DFT results

We ran HISS on C5FeO5 in C2/c ((001) plane strained biaxially by +1%) and found that its theoretical bandgap is 5.44 eV.
When PbZn3S4 in R3m is calculated with DFT-PBEsol, the theoretical bandgap is 0.65 eV.
We ran hybrid DFT (HSE06) on sodium yttrium oxide in I41/amd and found that its theoretical bandgap is 6.00 eV.
When HgCu2SiSeTe3 in Cm ((100) in-plane biaxial strain of +3%, no out-of-plane cell relaxation) is calculated with hybrid DFT (HSE06), the theoretical bandgap is 0.55 eV.
When C2I4O2Pt2 in C2/c (at 4 GPa) is calculated with HSE06+D3, the theoretical bandgap is 2.30 eV.
When ordered Mg0.5Cd0.5Ag in P4/mmm is calculated with DFT (LDA), the theoretical bandgap is 0.00 eV.
When ordered Sn1.5Si0.5Pb in P3m1 (lattice fixed to that of Sn3Ge2Si) is calculated with hybrid DFT (HSE06), the theoretical bandgap is 0.00 eV.
We ran DFT (r2SCAN) on CaAg2SnTe4 in I-42m and found that its theoretical bandgap is 0.93 eV.
When SrMg2O3 in Immm is calculated with hybrid DFT (HSE06), the theoretical bandgap is 4.98 eV.
When C2Br3N in Cmc21 (at a pressure of 3 GPa) is calculated with r2SCAN+D3(BJ), the theoretical bandgap is 2.49 eV.
When ordered NaSe0.5S0.5 in P63mc ((10-10) in-plane biaxial strain of +1.6%, no out-of-plane cell relaxation) is calculated with hybrid DFT (HSE06), the theoretical bandgap is 1.83 eV.
We ran LAK on In3Al4P4As3 in R3m (at 6 GPa) and found that its theoretical bandgap is 1.08 eV.
We ran HSE12s on ordered In0.5Al0.5P0.5Sb0.5 in P21/m ((001) plane strained biaxially by -2%) and found that its theoretical bandgap is 0.00 eV.
When Zr4RhCu in Cmmm is calculated with DFT (r2SCAN), the theoretical bandgap is 0.00 eV.
We ran MS2 on InSO3H in P-1 (on the lattice of InSeO3H) and found that its theoretical bandgap is 1.68 eV.
When picotpaulite (TlFe2S3) is calculated with DFT (r2SCAN), the theoretical bandgap is 0.00 eV.